With r2SCAN, we obtain for ThCo2Si2 (space group I4/mmm) a mass per unit volume of 8.62 g/cm3, a ΔE vs. competing phases of -110 meV atom⁻¹, a cohesion energy of 5.69 eV/atom and a D(EF) of 0.52 per eV per atom.
With r2SCAN, we obtain for B33 HfNi (space group Cmcm, No. 63) a mass per unit volume of 12.32 g/cm3, a cohesion energy of 6.01 eV/atom and a D(EF) of 0.561 per eV per atom.
Calculations on RbCu4Se4 (space group Cmmm, No. 65) with r2SCAN yield a mass per unit volume of 4.90 g/cm3, a ΔE vs. competing phases of 7 meV atom⁻¹, a cohesion energy of 3.38 eV/atom and a D(EF) of 0.49 per eV per atom.
With r2SCAN+rVV10, we obtain for Y8Ge3I8 (space group R-3m, No. 166) a mass per unit volume of 5.10 g/cm3, a ΔE vs. competing phases of 37 meV atom⁻¹, a cohesion energy of 4.43 eV/atom and a D(EF) of 0.44 per eV per atom.
Calculations on Fe2Co4B3 (space group I4/mcm, No. 140) with r2SCAN yield a mass per unit volume of 7.99 g/cm3, a ΔE vs. competing phases of 59 meV atom⁻¹, a cohesion energy of 5.40 eV/atom and a D(EF) of 0.57 per eV per atom.
With r2SCAN+D4, we obtain for SCl2 (space group P2_1, No. 4) a mass per unit volume of 2.13 g/cm3 and a ΔE vs. competing phases of 64 meV atom⁻¹.
Calculations on LiEu2Ge3 (space group C2/m, No. 12) with r2SCAN yield a mass per unit volume of 6.39 g/cm3, a ΔE vs. competing phases of 28 meV atom⁻¹, a cohesion energy of 3.61 eV/atom and a D(EF) of 0.51 per eV per atom.
With PBE, we obtain for MnNi3H (space group Pm-3m) a mass per unit volume of 8.03 g/cm3, a ΔE vs. competing phases of -2 meV atom⁻¹, a cohesion energy of 4.17 eV/atom and a D(EF) of 0.79 per eV per atom.
With PBE, we obtain for RbLi2SrH5 (space group P4/mmm, No. 123) a mass per unit volume of 2.53 g/cm3, a ΔE vs. competing phases of 49 meV atom⁻¹ and a cohesion energy of 2.25 eV/atom.
Calculations on GeSb2O6 (space group P312, No. 149) with PBE yield a mass per unit volume of 5.94 g/cm3, a ΔE vs. competing phases of 40 meV atom⁻¹ and a cohesion energy of 4.46 eV/atom.
Calculations on CoAlF6 (space group R-3, No. 148) (spin-restricted) with r2SCAN+U yield a mass per unit volume of 4.03 g/cm3.
Calculations on orthorhombic CdP2 with r2SCAN+rVV10 yield a mass per unit volume of 4.18 g/cm3, a ΔE vs. competing phases of -28 meV atom⁻¹ and a cohesion energy of 2.98 eV/atom. In experiments on CdP2 (Pna21), the density is 4.18 g/cm³ (α, single crystal, X-ray).
With PBE, we obtain for Lu3Y2P4 (space group R-3m, No. 166) a mass per unit volume of 6.55 g/cm3, a ΔE vs. competing phases of 33 meV atom⁻¹, a cohesion energy of 5.28 eV/atom and a D(EF) of 0.32 per eV per atom.
Calculations on LiLaSiS4 (space group Ama2, No. 40) with PBE yield a mass per unit volume of 3.23 g/cm3, a ΔE vs. competing phases of -24 meV atom⁻¹ and a cohesion energy of 4.67 eV/atom.
With r2SCAN, we obtain for Th6Mn23 (space group Fm-3m) a mass per unit volume of 8.30 g/cm3, a ΔE vs. competing phases of -14 meV atom⁻¹, a cohesion energy of 3.83 eV/atom and a D(EF) of 0.56 per eV per atom.
Calculations on Cs5BaAs2I (space group Cccm, No. 66) with PBE yield a mass per unit volume of 3.66 g/cm3, a cohesion energy of 2.12 eV/atom and a D(EF) of 0.04 per eV per atom.
Calculations on ZrNi2Al3 (space group P6/mmm, No. 191) with PBE yield a mass per unit volume of 5.38 g/cm3, a ΔE vs. competing phases of 60 meV atom⁻¹, a cohesion energy of 4.92 eV/atom and a D(EF) of 0.41 per eV per atom.
With r2SCAN+rVV10, we obtain for IrTeBr (space group F-43m, No. 216) a mass per unit volume of 8.20 g/cm3 and a cohesion energy of 4.15 eV/atom.
With LDA, we obtain for ZrV3S8 (space group P-3m1) a mass per unit volume of 4.19 g/cm3 and a D(EF) of 0.74 per eV per atom.
With r2SCAN+rVV10, we obtain for Na5AuF4 (space group R-3m) a mass per unit volume of 4.76 g/cm3, a cohesion energy of 3.68 eV/atom and a D(EF) of 0.069 per eV per atom.
Calculations on Li4SmTl5 (space group P4/m, No. 83) with r2SCAN yield a mass per unit volume of 8.88 g/cm3, a ΔE vs. competing phases of 31 meV atom⁻¹ and a D(EF) of 0.45 per eV per atom.
With PBE, we obtain for Co3Cl (space group I4/mmm, No. 139) a mass per unit volume of 5.42 g/cm3, a ΔE vs. competing phases of 157 meV atom⁻¹, a cohesion energy of 4.20 eV/atom and a D(EF) of 0.98 per eV per atom.
With r2SCAN, we obtain for TiVO3 (space group R3c) a mass per unit volume of 4.77 g/cm3 and a cohesion energy of 6.56 eV/atom.
With r2SCAN, we obtain for Fe3Se5S (space group Pmn2_1, No. 31) a mass per unit volume of 6.87 g/cm3 and a cohesion energy of 3.61 eV/atom.